BaCa$_2$MgSi$_2$O$_8$ [P-3] by r²SCAN+rVV10 => calculated largest spacing between adjacent energy levels near the Fermi level 5.952 eV, calculated energy separation between the highest filled and lowest empty states 5.952 eV
KBrF$_4$ [I4/mcm], potassium-site sodium, site fraction 1/4 by r²SCAN50 => calculated largest spacing between adjacent energy levels near the Fermi level 8.544 eV, calculated energy separation between the highest filled and lowest empty states 8.544 eV